DFT results

(010) monoclinic MgBeSe₂ surface (space group Cm), slab thickness = 9.6 Å; DFT (LDA); calculated direct band gap 2.748 eV